Computed values

According to diffusion Monte Carlo on cohesion (with LDA's fixed nodes, against r²SCAN+rVV10), ordered Sr0.5Ca0.5P in P-62m, no. 189 has a ΔE_coh (DMC − DFT) of -0.37 eV per atom. At the diffusion Monte Carlo on cohesion (with LDA's fixed nodes, against r²SCAN) level, AlY3O6 in Cmc2_1, no. 36 shows a ΔE_coh (DMC − DFT) of 0.08 eV per atom. According to diffusion Monte Carlo on cohesion (with LDA's fixed nodes, against r²SCAN), γ-Ca2SiO4 in Pnma, no. 62 has a ΔE_coh (DMC − DFT) of -0.05 eV per atom. At the diffusion Monte Carlo on cohesion (with LDA's fixed nodes, against r²SCAN) level, Al2Ca3O6 in I4/mmm, no. 139 shows a ΔE_coh (DMC − DFT) of -0.11 eV per atom. At the diffusion Monte Carlo on cohesion (with LDA's fixed nodes, against r²SCAN) level, Mg3SiO4F2 in Pnma shows a ΔE_coh (DMC − DFT) of 0.00 eV per atom. According to diffusion Monte Carlo on cohesion (with LDA's fixed nodes, against r²SCAN), anti-Ruddlesden-Popper Sr4Sb2O in I4/mmm, no. 139 has a ΔE_coh (DMC − DFT) of -0.14 eV per atom. According to diffusion Monte Carlo on cohesion (with LDA's fixed nodes, against r²SCAN), CaSc2F8 in I-42m has a ΔE_coh (DMC − DFT) of 0.02 eV per atom. According to diffusion Monte Carlo on cohesion (with LDA's fixed nodes, against r²SCAN+rVV10), NH3 in P213 has a ΔE_coh (DMC − DFT) of 0.00 eV per atom. At the diffusion Monte Carlo on cohesion (with LDA's fixed nodes, against r²SCAN) level, Na2SiP2 in Ibam shows a ΔE_coh (DMC − DFT) of -0.03 eV per atom. According to diffusion Monte Carlo on cohesion (with LDA's fixed nodes, against r²SCAN+rVV10), CaLi2I4 in Cmmm, no. 65 has a ΔE_coh (DMC − DFT) of -0.07 eV per atom. According to diffusion Monte Carlo on cohesion (with LDA's fixed nodes, against r²SCAN), ordered MgSe0.8S0.2 in Immm, no. 71 has a ΔE_coh (DMC − DFT) of -0.01 eV per atom. At the diffusion Monte Carlo on cohesion (with LDA's fixed nodes, against r²SCAN+rVV10) level, SbSOF9 in Pnma, no. 62 shows a ΔE_coh (DMC − DFT) of -0.05 eV per atom. According to diffusion Monte Carlo on cohesion (with LDA's fixed nodes, against r²SCAN), K2Si4O9 in P6_3/m, no. 176 has a ΔE_coh (DMC − DFT) of 0.01 eV per atom. At the diffusion Monte Carlo on cohesion (with LDA's fixed nodes, against r²SCAN+rVV10) level, SiSe in Cmc21 shows a ΔE_coh (DMC − DFT) of -0.12 eV per atom. According to diffusion Monte Carlo on cohesion (with LDA's fixed nodes, against r²SCAN), Na3BS3 in C2/c, no. 15 has a ΔE_coh (DMC − DFT) of -0.01 eV per atom. According to diffusion Monte Carlo on cohesion (with LDA's fixed nodes, against r²SCAN+rVV10), SrIBr2 in C2/m, no. 12 has a ΔE_coh (DMC − DFT) of -0.05 eV per atom. According to diffusion Monte Carlo on cohesion (with LDA's fixed nodes, against r²SCAN), anti-Ruddlesden-Popper Ca4P2O has a ΔE_coh (DMC − DFT) of -0.18 eV per atom. At the diffusion Monte Carlo on cohesion (with LDA's fixed nodes, against r²SCAN) level, Al2MgO4 spinel shows a ΔE_coh (DMC − DFT) of -0.04 eV per atom. At the diffusion Monte Carlo on cohesion (with LDA's fixed nodes, against r²SCAN) level, CsSbO2 in C2/c, no. 15 shows a ΔE_coh (DMC − DFT) of 0.03 eV per atom. At the diffusion Monte Carlo on cohesion (with LDA's fixed nodes, against r²SCAN) level, Mg2CaSb2 in P-3m1, no. 164 shows a ΔE_coh (DMC − DFT) of -0.12 eV per atom. According to diffusion Monte Carlo on cohesion (with LDA's fixed nodes, against r²SCAN), CaRbPO4 in P2_1/m, no. 11 has a ΔE_coh (DMC − DFT) of -0.02 eV per atom. According to diffusion Monte Carlo on cohesion (with LDA's fixed nodes, against r²SCAN), Ca2Cs3I2Br5 in I4/mmm, no. 139 has a ΔE_coh (DMC − DFT) of 0.05 eV per atom. At the diffusion Monte Carlo on cohesion (with LDA's fixed nodes, against r²SCAN+rVV10) level, ZnNaAs in P4/nmm, no. 129 shows a ΔE_coh (DMC − DFT) of -0.24 eV per atom. At the diffusion Monte Carlo on cohesion (with LDA's fixed nodes, against r²SCAN) level, AlNaS2 in I-42d, no. 122 shows a ΔE_coh (DMC − DFT) of 0.03 eV per atom. According to diffusion Monte Carlo on cohesion (with LDA's fixed nodes, against r²SCAN+rVV10), Ba3As2O8 in R-3m, no. 166 has a ΔE_coh (DMC − DFT) of -0.14 eV per atom. At the diffusion Monte Carlo on cohesion (with LDA's fixed nodes, against r²SCAN) level, RbCO2F in P2_1/c, no. 14 shows a ΔE_coh (DMC − DFT) of -0.06 eV per atom. According to diffusion Monte Carlo on cohesion (with LDA's fixed nodes, against r²SCAN+rVV10), Ba2S3 in I4_1md, no. 109 has a ΔE_coh (DMC − DFT) of -0.33 eV per atom. At the diffusion Monte Carlo on cohesion (with LDA's fixed nodes, against r²SCAN) level, zinc-blende MgSe shows a ΔE_coh (DMC − DFT) of -0.04 eV per atom. At the diffusion Monte Carlo on cohesion (with LDA's fixed nodes, against r²SCAN) level, reidite (ZrSiO4) in I4_1/a, no. 88 shows a ΔE_coh (DMC − DFT) of 0.12 eV per atom. At the diffusion Monte Carlo on cohesion (with LDA's fixed nodes, against r²SCAN) level, K2ZrB2O6 in R-3m, no. 166 shows a ΔE_coh (DMC − DFT) of 0.02 eV per atom. At the diffusion Monte Carlo on cohesion (with LDA's fixed nodes, against r²SCAN) level, MgNaF3 in Pnma, no. 62 shows a ΔE_coh (DMC − DFT) of -0.02 eV per atom. At the diffusion Monte Carlo on cohesion (with LDA's fixed nodes, against r²SCAN+rVV10) level, C4N4S3 in P21/m shows a ΔE_coh (DMC − DFT) of -0.19 eV per atom.